Simulation summary

Crystal & Symmetry & System & Method & Remark & Result \\
\hline
BaGaHSn & P3m1, No. 156 & at T = 300 K & r2SCAN & - & lattice thermal conductivity 7.4 W/(m K); isotopically pure lattice thermal conductivity 7.6 W/(m K); lattice thermal conductivity in 100 nm grains 5.2 W/(m K); lattice thermal diffusivity 5.4 mm²/s; isochoric heat capacity 1.36 MJ/(m³ K); heat capacity weighted anharmonic linewidth percent of frequency 0.80 \\
Ca2(CN2)F2 & P-3m1 & - & r2SCAN & - & rms displacement at 298 K (F, c) 0.098 Å; rms displacement at 298 K (F, perpendicular to c) 0.102 Å \\
Ba$_{3}$Co$_{2}$O$_{9}$Ru & Cm, No. 8 & - & r2SCAN+U & - & mean phonon frequency (Ba) 99 cm-1; mean phonon frequency (Co) 327 cm-1; mean phonon frequency (Ru) 264 cm-1; mean phonon frequency (O) 405 cm-1 \\
magnesium hafnate (MgHfO$_{3}$) & R$\bar{3}$, No. 148 & positive charge carriers (holes) & r2SCAN + SOC & - & Seebeck coefficient at 300 K (doping 1e+18 per cm³) 836 μV/K; Seebeck coefficient at 300 K (doping 1e+19 per cm³) 637 μV/K; Seebeck coefficient at 300 K (doping 1e+20 per cm³) 439 μV/K; Seebeck coefficient at 300 K (doping 1e+21 per cm³) 240 μV/K \\
InAl2Sb3 & Cc & - & r2SCAN and r2SCAN+rVV10 & signs depend on the cell's orientation & Pockels coefficient (r51) 1.60 pm/V; Pockels coefficient (r13) 1.56 pm/V; Pockels coefficient (r53) -0.10 pm/V; Pockels coefficient (r31) 0.01 pm/V \\
CdIn$_{4}$P$_{4}$S & R3m, No. 160 & - & r2SCAN+rVV10 and r2SCAN & - & largest longitudinal e 0.16 C/m²; largest longitudinal d 1.8 pC/N; largest shear d 2.8 pC/N; size of hydrostatic d 0.3 pC/N; largest longitudinal g 16.6 mV m/N; largest thickness coupling k2 0.2 % \\
half-Heusler BiGdNi & - & - & r2SCAN and HSE06 & signs depend on the cell's orientation & piezoelectric stress coefficient (e14) 0.19 C/m² \\
Br$_{2}$CsLi & P4/nmm, No. 129 & positive charge carriers (holes) & HSE06 + SOC & - & Seebeck coefficient at 300 K (doping 1e+18 per cm³) 640 μV/K; Seebeck coefficient at 300 K (doping 1e+19 per cm³) 442 μV/K; Seebeck coefficient at 300 K (doping 1e+20 per cm³) 244 μV/K; Seebeck coefficient at 300 K (doping 1e+21 per cm³) 72 μV/K \\
Ca5Sb3F & I4/mcm & electrons & r2SCAN + SOC & The undoped crystal's own electrons and holes change the coefficient by 10 μV/K or more up to 10¹⁸ per cm³ at 600 K and up to 10¹⁹ at 900 K, and the second set's often at heavier doping and lower temperature too. Those values hang on the gap, and on giving electrons and holes the same relaxation time. r2SCAN usually makes a gap too narrow. HSE06 gives these bands a gap of 0.81 eV & Seebeck coefficient at 900 K (doping 1e+18 per cm³) -77 μV/K; Seebeck coefficient at 900 K (doping 1e+19 per cm³) -435 μV/K; Seebeck coefficient at 900 K (doping 1e+20 per cm³) -283 μV/K; Seebeck coefficient at 900 K (doping 1e+21 per cm³) -108 μV/K \\
CrFO$_{4}$Y & C2/m, No. 12 & - & r2SCAN & - & strongest infrared line 837 cm-1; strongest infrared line's intensity 1329 km/mol; total infrared intensity 4979 km/mol; highest polar longitudinal frequency 1080 cm-1 \\
I$_{2}$O$_{15}$S$_{4}$ & P1, No. 1 & - & r2SCAN+rVV10 and r2SCAN & signs depend on the cell's orientation & piezoelectric stress coefficient (e31) 0.00 C/m²; piezoelectric stress coefficient (e32) 0.18 C/m²; piezoelectric stress coefficient (e33) 0.00 C/m²; piezoelectric stress coefficient (e34) -0.03 C/m²; piezoelectric stress coefficient (e35) 0.00 C/m²; piezoelectric stress coefficient (e36) -0.11 C/m² \\
CaCrMg$_{2}$N$_{4}$ & Pmn2$_{1}$, No. 31 & - & r2SCAN & - & strongest Raman line 884 cm-1; strongest Raman line percent of area 41; strongest Raman line efficiency 720 ×10⁻⁹ per cm per sr; total Raman efficiency 1800 ×10⁻⁹ per cm per sr; mean electronic permittivity 5.43 \\
NbNiTe5 & Cmcm & - & r2SCAN + SOC & The undoped crystal's own electrons and holes change the coefficient by 10 μV/K or more up to 10²¹ per cm³ at 300 K, up to 10²¹ at 600 K and up to 10²¹ at 900 K, and the second set's often at heavier doping and lower temperature too. Those values, of which some even have their sign reversed, hang on the overlap, and on giving electrons and holes the same relaxation time. r2SCAN can close a real gap. HSE06 gives these bands no gap & undoped Seebeck coefficient with scattering by density of states (300 K) 1 μV/K; undoped Seebeck coefficient with scattering by density of states (600 K) -1 μV/K; undoped Seebeck coefficient with scattering by density of states (900 K) -5 μV/K \\
K4Na2TeO6 & P21/c & holes & HSE06 + SOC & The holes are so heavy that they may hop rather than move in bands, which the calculation assumes & Seebeck coefficient at 300 K (doping 1e+18 per cm³) 752 μV/K; Seebeck coefficient at 300 K (doping 1e+19 per cm³) 554 μV/K; Seebeck coefficient at 300 K (doping 1e+20 per cm³) 357 μV/K; Seebeck coefficient at 300 K (doping 1e+21 per cm³) 169 μV/K \\
La2ScSbO7 & Imma & holes & HSE06 + SOC & - & highest power factor over relaxation time (300 K) 7.9 ×10¹⁰ W/(m K² s); highest power factor over relaxation time (600 K) 18 ×10¹⁰ W/(m K² s); highest power factor over relaxation time (900 K) 22 ×10¹⁰ W/(m K² s) \\
Ag3Ga3SiSe8 & P-4 & holes & r2SCAN + SOC & - & Seebeck coefficient at 600 K (doping 1e+18 per cm³) 706 μV/K; Seebeck coefficient at 600 K (doping 1e+19 per cm³) 508 μV/K; Seebeck coefficient at 600 K (doping 1e+20 per cm³) 310 μV/K; Seebeck coefficient at 600 K (doping 1e+21 per cm³) 118 μV/K \\
MgO$_{5}$Zn$_{4}$ & P3m1, No. 156 & - & r2SCAN & - & mean phonon frequency (Mg) 362 cm-1; mean phonon frequency (Zn) 185 cm-1; mean phonon frequency (O) 451 cm-1 \\
ZrMoO4 & I41/amd & - & r2SCAN+U and HSE06 & has imaginary modes & electronic permittivity 5.80; refractive index 2.41; birefringence 0.026; reflectance below the gap 0.171; electronic polarisability 9.28 Å³ per formula unit; highest polar longitudinal frequency 664 cm-1 \\
AgBO$_{6}$Si$_{2}$ & C2/c, No. 15 & - & r2SCAN & - & strongest infrared line 978 cm-1; strongest infrared line's intensity 1834 km/mol; total infrared intensity 8726 km/mol; highest polar longitudinal frequency 1228 cm-1 \\
CaFe$_{2}$P$_{2}$ & I4/mmm, No. 139 & - & r2SCAN & - & rms displacement along one axis at 0 K (Ca) 0.054 Å; rms displacement along one axis at 0 K (Fe) 0.042 Å; rms displacement along one axis at 0 K (P) 0.049 Å \\
Ag$_{2}$AlInSe$_{4}$ & I$\bar{4}$, No. 82 & - & r2SCAN+rVV10 & - & mean phonon frequency (Ag) 73 cm-1; mean phonon frequency (In) 123 cm-1; mean phonon frequency (Al) 309 cm-1; mean phonon frequency (Se) 150 cm-1 \\
AlAsTe & Pca2$_{1}$, No. 29 & at T = 300 K & r2SCAN & - & cubic forces at classical thermal displacements percent of harmonic 16; four phonon percent of heat carrying phonons scattering 9; tunnelling percent of conductivity 2 \\
HoRbS$_{2}$ & R$\bar{3}$m, No. 166 & - & r2SCAN+rVV10 and r2SCAN & - & mean longitudinal polar phonon 35 meV \\
BaCuFTe & P4/nmm, No. 129 & - & r2SCAN & - & mean electronic permittivity 6.14 \\